Simulation summary

## CdZn5O6 (C2/m)
hybrid DFT (HSE06) results
lattice constant a: 16.00 Å
lattice constant b: 3.068 Å
lattice constant c: 5.347 Å

## PdCr2Te4 (I41/amd), Mn substituting for Cr, 1 in 8
DFT (PBEsol) results
lattice constant a: 7.838 Å
lattice constant c: 11.06 Å
mean distance from the doped site to its 6 nearest neighbours: 2.661 Å
change in volume per atom: -0.235 %

## Zr2NiSi2 (C2/m), In substituting for Si (4-fold site), 1 in 12
DFT (r2SCAN) results
lattice constant a: 9.801 Å
lattice constant b: 3.934 Å
lattice constant c: 9.573 Å
mean distance from the doped site to its 4 nearest neighbours: 2.544 Å
change in volume per atom: 2.134 %

## Ba2Lu2O5 (C2/m)
hybrid DFT (HSE06) results
lattice constant a: 12.37 Å
lattice constant b: 4.352 Å
lattice constant c: 6.457 Å
density: 7.191 g/cm³
mean distance to the nearest neighbour: 2.235 Å
β of the conventional cell: 110.6 °